When an aluminum substitutional on zinc in CaF$_5$Zn (space group #15) (substituted fraction x = 1/4) is calculated with AM05 (remark: doubtful: it includes the strain energy of another functional's geometry), the substitution energy is -7.47 eV.